crystal & space group & method & resistivity times mean free path along worst axis [×10⁻¹⁶ Ω m²] \\
\hline
ThPu2C2 & R-3m & r²SCAN & 461 \\